DFT results

beta-CrO4P / PBEsol+U / strongest infrared line: 831 cm-1 / strongest infrared line's intensity: 1582 km/mol / total infrared intensity: 5663 km/mol / highest polar longitudinal frequency: 1174 cm-1
orthorhombic CaLiN [Pnma, No. 62] / r²SCAN (remark: without LO-TO splitting) / highest zone-center phonon: 627 cm⁻¹